PBEsol run on N7Sc4Y3 [Cm] finished: crystal density = 5.140 g/cc, average nearest-neighbour interatomic distance = 2.260 angstrom, cell parameter a = 10.38 angstrom, length of lattice vector b = 4.666 angstrom, unit-cell edge length c = 7.341 angstrom, interaxial angle β in the conventional cell = 98.16 degrees
PBE+D3(BJ) run on AsSc3SeTe5 [Cm] finished: crystal density = 6.331 g/cc, average nearest-neighbour interatomic distance = 2.828 angstrom, cell parameter a = 14.36 angstrom, length of lattice vector b = 3.797 angstrom, unit-cell edge length c = 8.922 angstrom, interaxial angle β in the conventional cell = 90.86 degrees